First-principles data

- theta-aluminium oxide, missing aluminum atom, charge -2, spin 1/2, on the Al site with 4 O at a mean 1.77 Å, about Cs symmetry, nucleus: Al with 4 O at 1.73 to 1.77 Å, 3.18 Å from the atom with the most spin: HSE06 (remark: the isotropic part lacks core polarization) ²⁷Al principal hyperfine constant A$_{ii}$ (smallest in magnitude) 0.72 MHz, principal ²⁷Al hyperfine coupling of second-largest magnitude -1.06 MHz, largest-magnitude principal value of the ²⁷Al hyperfine tensor -1.11 MHz
- wurtzite aluminium nitride, substitutional boron on the aluminum site, charge +1, spin 1/2, about Cs symmetry, nucleus: Al with 4 N at 1.88 to 1.90 Å, 4.62 Å from the atom with the most spin, mean of 2 alike: HSE06 (remark: the isotropic part lacks core polarization) ²⁷Al principal hyperfine constant A$_{ii}$ (smallest in magnitude) 2.38 MHz, principal ²⁷Al hyperfine coupling of second-largest magnitude 2.40 MHz, largest-magnitude principal value of the ²⁷Al hyperfine tensor 5.69 MHz